PBEsol on rescaled r2SCAN geometries run on cubic copper in No. 225, freestanding (100) thin film (t = 0.72 nm), 4 atomic layers thick, top surface covered by an ordered hydrogen overlayer at 7.8 atoms nm⁻² finished: Fermi-level DOS normalized per conductor atom = 0.279 states/(eV atom)